[r²SCAN with half a core hole] InGaZnO4 in the amorphous phase, O atom (neighbours Ga at 1.84 Å (which has 3 O), Zn at 1.95 Å (5 O), Zn at 1.98 Å (5 O); 2.53 Å from the defect) at an O vacancy (charge 0; the missing O was bonded to 1 In, 1 Ga and 2 Zn; nearest metals Ga at 1.5 Å, Zn at 1.7 Å, In at 2.3 Å, Zn at 2.6 Å and Zn at 3.3 Å) (remark: such values missed their lab check; a learned potential made the glass): chemical shift of the O K absorption edge onset vs. the same atom with the defect absent = -0.49 eV, centre-of-gravity shift of the O K-edge absorption spectrum with respect to the same atom in the defect-free cell = 0.00 eV